crystal	space group	system	method	remark	result
Janus monolayer Ge<sub>2</sub>SSe of SnS type with Ge–S in the top sublayer and Ge–Se in the bottom sublayer	-	in a form that is relaxed from a start with the two planes slid opposite ways, and the metals close together between the chalcogens, on the polar form's lattice	DFT (LDA)	not checked against measurements	relative energy (polar phase set to zero) 103.69 meV per 4-atom cell
interstitial Mg in a-SiOₓ with stoichiometry parameter x = 1.75	-	charge state +1, E<sub>F</sub> at midgap, averaged over the lowest-energy site of each cell	DD-PBE0 on r²SCAN geometries	not checked against measurements; the glass is a bond-switching model	solution energy (atomic Mg reference) -0.15 eV
Si (001) (2×1 phase, H-capped elsewhere)	-	band of the Si-H stretch of SiH bonded to three Si (one mode per cell) at the reacting site after the step BH3(g) → BH2* + H* (at neighbouring atoms of two dimers in one row (bare Si and bare Si)), lateral cell size 2.4 nm²	r²SCAN+rVV10	not checked against measurements; the product may have lower forms	absolute IR intensity A per cell (E-field perpendicular to the surface) 11 km/mol
gaseous CoCp(C2H4)	-	name: (cyclopentadienyl)(ethylene)cobalt	binary-encounter-Bethe (BEB) theory on G0W0 levels//ωB97X-D3(BJ)	not checked against measurements	σ<sub>max</sub> (total electron-impact ionization) 21.8 Å²; peak position of the electron-impact ionization cross section 80 eV
amorphous indium gallium zinc oxide with an atomic ratio of In:Ga:Zn = 3:2:1	-	O atom (bonded to 4 In; 3.61 Å from the defect) at interstitial H (charge -1; as H on metal; nearest metals In at 1.9 Å, In at 1.9 Å, Zn at 2.3 Å, In at 2.7 Å and Ga at 3.3 Å)	DFT-r2SCAN	such values missed their lab check; a learned potential made the glass; usually not the lowest form at this charge	¹⁷O C_Q 0.98 MHz; η (EFG) 0.76
cubic BAs	F-43m	As on B's site next to C on As's site, charge -1, C3v symmetry	RPBE at r²SCAN's lattice	the cell may be too small; may depend on the cell's size and k-points	average distance between the defect C atom and 3 neighboring B atoms 1.645 Å
baddeleyite-type HfO<sub>2</sub>	-	Br<sub>O</sub>, charge +2, spin 1/2, on the O site with 3 Hf at a mean 2.08 Å, about C1 symmetry, nucleus: O with 3 Hf at 2.12 to 2.30 Å and 1 Br at 2.34 Å, with the most spin	DFT-HSE06	this charge is never the stable one	smallest-magnitude principal value of the ¹⁷O hyperfine tensor 39.6 MHz; oxygen-17 hyperfine interaction tensor eigenvalue with the middle absolute value 40.6 MHz; principal component of A(¹⁷O) with the largest absolute value -238 MHz; A<sub>iso</sub>^core(¹⁷O) 80.0 MHz
4H-SiC	P63mc	Pt on Si's site, 4H polytype, charge -2, spin 1, on the hexagonal site of Si, about C3v symmetry, nucleus: Pt with 4 C at 2.09 to 2.13 Å, part of the defect and with the most spin	PBEsol on HSE06 geometries	transition-metal guests' couplings missed their lab check; the ground state is unsure; a mean over unlike nuclei or directions; the orbital term is left out, and may be large	b(¹⁹⁵Pt) (A<sub>∥</sub> = a<sub>iso</sub> + 2b) -138 MHz